## TaLiFr2S4 (space group No. 70)
r²SCAN+rVV10 results
V_zz(Ta): -8.54 ×10²¹ V/m²
Ta-site field-gradient asymmetry parameter: 0.63
absolute value of eQV_zz/h at the tantalum nucleus: 655 MHz
highest-frequency Ta NQR line: 134 MHz
V_zz(S): -0.87 ×10²¹ V/m²
S-site field-gradient asymmetry parameter: 0.63